With DFT (r2SCAN), we obtain for a Ga atom (bonded to 4 O; 3.66 Å from the defect) at an O vacancy (charge 0; the missing O was bonded to 2 In and 1 Ga; nearest metals Ga at 1.2 Å, In at 1.8 Å, In at 2.6 Å, Ga at 3.3 Å and Zn at 3.6 Å) in reduced-density amorphous InGaZnO4 (ρ = 5.53 g cm⁻³) (remark: such values missed their lab check; a learned potential made the glass) a quadrupole coupling C_Q of ⁷¹Ga of 24.5 MHz and a field-gradient asymmetry η of 0.78.